Calculated properties

Mg<sub>3</sub>Zn<sub>5</sub>O<sub>8</sub> (Pm, monoclinic), neutral oxygen monovacancy (V<sub>O</sub>) (site 3 of 8), 32-atom supercell; DFT (LDA); calculated largest gap near E<sub>F</sub>: 1.057 eV; calculated energy gap between occupied and unoccupied states: 1.057 eV
Ba<sub>2</sub>CaAg<sub>2</sub>S<sub>4</sub> (C2/m, monoclinic), (010) surface, 4.0-Å-thick slab; SOGGA; ionization potential: 3.89 eV